DFT results

formula; theory; remark; mean number of N neighbors of a Si atom (within 2.2 Å)
amorphous Ta50Si20N30; r2SCAN meta-GGA; "not checked against measurements; a learned potential made the glass; so fast a quench may leave fewer than a real film has"; 0.1